First-principles data

HSE gives the Cu_Hf defect in monoclinic HfO2 [P21/c] (spin-polarized, total moment 2 μB at charge state -1 and 1 μB at charge state -2, not the lowest-energy structure but a metastable one at charge state -1) (remark: the host also self-traps holes; from an extrapolated curve; such barriers missed their lab check, and real ones can be far lower) a hole capture barrier Eb (classical, CCD, initial charge state q = -2) of 0.00 eV and an activation barrier for capture of a hole at charge -2, Marcus model of 0.00 eV.